Computed values

HSE run on tetragonal As5In8N3 in #119, As-site Ge (GeAs) (site 1 of 2), 1/10 substitution finished: energy of substitution = 1.36 eV
GGA-PBEsol run on cubic HfAu2In intermetallic in #225, In-site Sn (SnIn), 1/8 substitution (remark: doubtful) finished: energy of substitution = 0.57 eV
DFT-LDA run on monoclinic Ni6Sn7Bi intermetallic in #6, Sn-site Ga (GaSn) (site 5 of 7), 1/14 substitution (remark: doubtful: it includes the strain energy of another functional's geometry) finished: energy of substitution = -0.05 eV
GGA-PBEsol run on ZnGeO3 in Pnma, Pt substituting for Zn, 1 in 8 finished: energy of substitution = 4.81 eV
optB88-vdW run on cubic Pt7Cu intermetallic in #225, Cu-site Sb (SbCu), 1/4 substitution (remark: doubtful: it includes the strain energy of another functional's geometry) finished: energy of substitution = -0.21 eV
r²SCAN run on monoclinic LaNiAl intermetallic in #14, Al-site Si (SiAl), 1/8 substitution finished: energy of substitution = -0.65 eV
SCAN+rVV10 run on monoclinic niobium(V) oxytriiodide (NbOI3) in #5, Nb-site vanadium, 1/6 substitution (remark: doubtful: it includes the strain energy of another functional's geometry) finished: energy of substitution = 1.15 eV
r2SCAN+D3(BJ) run on monoclinic platinum tantalum sulfide PtTa2S6 in #12, S-site Br (BrS) (site 2 of 3), 1/18 substitution finished: energy of substitution = 0.50 eV
DFT-LDA run on hexagonal MoS2Te2W in #187, Mo-site Bi (BiMo), 1/4 substitution (remark: doubtful: it includes the strain energy of another functional's geometry) finished: energy of substitution = 3.34 eV
r²SCAN run on hexagonal platinum silicide Pt2Si3 in #194, Si-site Au (AuSi) (4-fold site), 1/18 substitution finished: energy of substitution = 0.98 eV
r²SCAN run on CaZnIn in P31m, Ag substituting for Zn, 1 in 9 finished: energy of substitution = 0.05 eV
BEEF-vdW run on tetragonal CaScAu4 intermetallic in #123, Au-site Pt (PtAu) (next to 5 Au, 4 Ca and 1 Sc), 1/16 substitution finished: energy of substitution = 0.02 eV
GGA-PBEsol run on Mn5Si3-type Si3Y5, Y-site Ag (AgY) (8-fold site), 1/30 substitution finished: energy of substitution = 1.47 eV
PET-OMat-S (machine-learned potential) run on tetragonal HfZr4Zn3 intermetallic in #123, Zr-site W (WZr) (next to 4 Hf, 4 Zn and 4 Zr), 1/16 substitution finished: energy of substitution = 1.27 eV
MACE-MPA-0 (machine-learned potential) run on B2 CoFe in #221, Co-site Nb (NbCo), 1/16 substitution finished: energy of substitution = 0.98 eV
DFT-LDA run on trigonal MgScNi intermetallic in #157, Ni-site Cu (CuNi) (9-fold site), 1/9 substitution (remark: doubtful: it includes the strain energy of another functional's geometry) finished: energy of substitution = 0.39 eV
r2SCAN+D3(BJ)+SOC run on Pt2PdAu9 in P4/mmm, Zn substituting for Au (site 2 of 4), 1 in 18 (remark: doubtful: it includes the strain energy of another functional's geometry) finished: energy of substitution = -1.08 eV
GGA-PBEsol run on pyrite-type platinum dinitride, Pt-site Sn (SnPt), 1/8 substitution finished: energy of substitution = 0.53 eV
GGA-PBEsol run on tetragonal lithium cadmium gallium selenide LiCd2GaSe4 in #82, Li-site Na (NaLi), 1/4 substitution finished: energy of substitution = 0.61 eV
r2SCAN+D3(BJ) run on orthorhombic magnesium cadmium sulfide MgCd2S3 in #71, S-site P (PS) (site 2 of 2), 1/15 substitution finished: energy of substitution = 2.96 eV
r²SCAN run on Sn2Ge3 in C2/m, B substituting for Ge (site 2 of 3), 1 in 18 finished: energy of substitution = 1.57 eV
r²SCAN run on ScFe2SnO6 in R3, Sb substituting for Sn, 1 in 4 (remark: doubtful) finished: energy of substitution = 1.37 eV
r2SCAN+SOC run on HgZn2Te3 in Cc, Cu substituting for Zn (site 2 of 2), 1 in 12 (remark: doubtful: it includes the strain energy of another functional's geometry) finished: energy of substitution = 1.15 eV
r2SCAN+D3(BJ)-ATM run on monoclinic hafnium trisulphide (HfS3) in #11, Hf-site vanadium, 1/8 substitution finished: energy of substitution = 2.64 eV